Simulation summary

| Crystal | Symmetry | Theory | Result |
|---|---|---|---|
| Hf3Pd2Zn4 | C2/m, #12 | DFT (r2SCAN) | mean Bader basin volume V_Bader of Hf 14.9 Å^3; mean Bader basin volume V_Bader of Pd 20.4 Å^3; mean Bader basin volume V_Bader of Zn 15.4 Å^3 |
| CsNaMgTe2 | C2/m, #12 | r²SCAN+rVV10 | mean Bader basin volume V_Bader of Cs 43.6 Å^3; mean Bader basin volume V_Bader of Na 10.1 Å^3; mean Bader basin volume V_Bader of Mg 7.9 Å^3; mean Bader basin volume V_Bader of Te 63.2 Å^3 |
| SrRhSi2 | P21/m, #11 | DFT (r2SCAN) | mean Bader basin volume V_Bader of Sr 17.7 Å^3; mean Bader basin volume V_Bader of Rh 21.5 Å^3; mean Bader basin volume V_Bader of Si 19.0 Å^3 |
| NiCo2Se6 | C2/m | r²SCAN+rVV10 | mean Bader basin volume V_Bader of Ni 10.4 Å^3; mean Bader basin volume V_Bader of Co 10.3 Å^3; mean Bader basin volume V_Bader of Se 23.2 Å^3 |
| Cd2PdNpO6 | C2/m, #12 | r²SCAN+U | mean Bader basin volume V_Bader of Cd 15.2 Å^3; mean Bader basin volume V_Bader of Pd 17.5 Å^3; mean Bader basin volume V_Bader of Np 14.2 Å^3; mean Bader basin volume V_Bader of O 12.8 Å^3 |
| BaPd2InSn | P4/nmm, #129 | DFT (r2SCAN) | mean Bader basin volume V_Bader of Ba 26.5 Å^3; mean Bader basin volume V_Bader of Pd 24.6 Å^3; mean Bader basin volume V_Bader of In 23.4 Å^3; mean Bader basin volume V_Bader of Sn 24.0 Å^3 |
| C9H11BBrF4FeO2Sb | P-1, #2 | r²SCAN+rVV10 | mean Bader basin volume V_Bader of Fe 10.0 Å^3; mean Bader basin volume V_Bader of Sb 19.4 Å^3; mean Bader basin volume V_Bader of H 6.0 Å^3; mean Bader basin volume V_Bader of B 1.0 Å^3; mean Bader basin volume V_Bader of C 10.9 Å^3; mean Bader basin volume V_Bader of O 19.2 Å^3 |
| FeNi2 | C2/m, #12 | DFT (r2SCAN) | mean Bader basin volume V_Bader of Fe 10.6 Å^3; mean Bader basin volume V_Bader of Ni 11.2 Å^3 |
| Sr3Pd2Au2Ge4 | Immm, #71 | DFT (r2SCAN) | mean Bader basin volume V_Bader of Sr 19.1 Å^3; mean Bader basin volume V_Bader of Pd 27.3 Å^3; mean Bader basin volume V_Bader of Au 23.9 Å^3; mean Bader basin volume V_Bader of Ge 22.8 Å^3 |
| VNiRh6 | I4/mmm | DFT (r2SCAN) | mean Bader basin volume V_Bader of V 8.9 Å^3; mean Bader basin volume V_Bader of Ni 10.9 Å^3; mean Bader basin volume V_Bader of Rh 14.3 Å^3 |
| LaZn2Si2 | P4/mmm, #123 | DFT (r2SCAN) | mean Bader basin volume V_Bader of La 21.6 Å^3; mean Bader basin volume V_Bader of Zn 16.0 Å^3; mean Bader basin volume V_Bader of Si 20.0 Å^3 |
| CsTeS2 | P2/c, #13 | r²SCAN+rVV10 | mean Bader basin volume V_Bader of Cs 38.9 Å^3; mean Bader basin volume V_Bader of Te 32.6 Å^3; mean Bader basin volume V_Bader of S 35.6 Å^3 |
| Ca2MnPt2 | Immm | DFT (r2SCAN) | mean Bader basin volume V_Bader of Ca 14.0 Å^3; mean Bader basin volume V_Bader of Mn 18.5 Å^3; mean Bader basin volume V_Bader of Pt 30.5 Å^3 |
| Zr4CoCuAs2 | Pm, #6 | DFT (r2SCAN) | mean Bader basin volume V_Bader of Zr 15.2 Å^3; mean Bader basin volume V_Bader of Co 18.7 Å^3; mean Bader basin volume V_Bader of Cu 18.5 Å^3; mean Bader basin volume V_Bader of As 22.5 Å^3 |
| Hf4IrAu | P4/mmm, #123 | DFT (r2SCAN) | mean Bader basin volume V_Bader of Hf 17.2 Å^3; mean Bader basin volume V_Bader of Ir 23.9 Å^3; mean Bader basin volume V_Bader of Au 24.6 Å^3 |
| Mg2Ag3Ga | P2/m, #10 | DFT (r2SCAN) | mean Bader basin volume V_Bader of Mg 6.2 Å^3; mean Bader basin volume V_Bader of Ag 25.2 Å^3; mean Bader basin volume V_Bader of Ga 16.9 Å^3 |